* LiGaO₂ (lithium gallate) [I4₁/amd], (0 0 1) facet, 4.3 Å film: PBEsol EA 4.9 eV
* WMoSTe₃ [Pmc2₁], 2D sheet, 1 layer: rev-vdW-DF2 (remark: doubtful) EA 3.8 eV
* La₂ScAlO₆ [R3̄], (112̄0) facet, 11.1 Å film: PBEsol EA 2.2 eV
* tetragonal tin monoxide, 2D sheet, 1 layer: LDA EA 2.5 eV; vs lab value: SnO (P4/nmm): electron affinity = 3.8 eV (printed film about 4 nm thick, UPS)
* NaH [Fm-3m], (110) surface, 6.8 Å film: PBE EA 1.4 eV
* 3C-silicon carbide [F4̄3m], (1 1 0) facet, 6.2 Å film, hydrogen-capped: r2SCAN EA 2.5 eV
* beta-tin nitride [P6₃/m], (0001) facet, 8.6 Å film: PBEsol EA 5.7 eV
* orthorhombic lithium indium diselenide, (0 1 0) facet, 17.1 Å film: PBE0@PBE EA 3.8 eV
* Al₄PAsSb₂ [Cm], (0 1 0) facet, 4.1 Å film: LDA EA 3.7 eV
* α-gallium oxide, (0001) facet, 13.4 Å film: PBE EA 4.2 eV; vs lab value: Ga2O3 (C2/m): electron affinity = 4 eV
* GaAlNAs [R3m], (112̄0) facet, 3.5 Å film: PBE EA 3.3 eV
* beta-Ge3N4 [P63/m], (0001) surface, 6.2 Å film: r2SCAN EA 5.0 eV
* SnSi₃ [R3m], (112̄0) facet, 10.2 Å film, hydrogen-capped: rVV10 EA 3.7 eV
* SiGe [P3̄m1], (112̄0) facet, 7.9 Å film, hydrogen-capped: PBE EA 3.3 eV
* AlN [Fm-3m], (001) surface, 10.1 Å film: PBE0@PBE EA 0.9 eV; vs lab value: AlN (phase not stated): electron affinity = 1.9 eV (clean surface, approximate)
* GeSi₃ [C2/m], (1 0 0) facet, 18.9 Å film, hydrogen-capped: LDA EA 4.0 eV
* Ge₃SSeTe [Cm], (0 1 0) facet, 4.0 Å film: PW91 EA 4.1 eV